[r²SCAN] KSb(PO₄)₂ in R3̄: atomic volume = 14.0 Å³ per atom
[r²SCAN] MgCuSb in Pnma: magnetization M = 0.00 μ_B/atom
[r²SCAN+rVV10] Cs₂PdBr₄F₂ in I4/mmm, (301) face: specific surface energy = 0.19 J m⁻²
[r²SCAN] AlVMoO7 in P-1: magnetization M = 0.00 μ_B/atom
[r²SCAN] ZnO, doped with 10^19.8 cm⁻³ Na and 10^17.8 cm⁻³ Si, grown at 950 °C with anion share 1: Fermi energy ε_F at a temperature of 300 K = 0.0869 eV, acceptor depth = 0.234 eV, decimal logarithm of the compensation charge density in cm⁻³ = 18.09, log10 of the solid solubility limit in atoms/cm³ = 17.03, supersaturation Δμ = 0.562 eV
[PBE] Ba₂Rh in Fm3̄m: D_calc = 5.79 g/cm³, energy relative to competing phases = -38 meV atom⁻¹, atomization energy per atom = 3.30 eV atom⁻¹, electronic DOS g(E_F) = 1.03 per eV per atom
[r²SCAN] LuCdO(BO₃) in Pnma: theoretical lowest direct bandgap = 3.28 eV
[DD-r²SCANH with spin-orbit coupling] ordered K₀.₅Li₀.₅BiO₃ in P3̄1m: lowest direct band-to-band transition energy minus band gap in DD-r2SCANH = 0.14 eV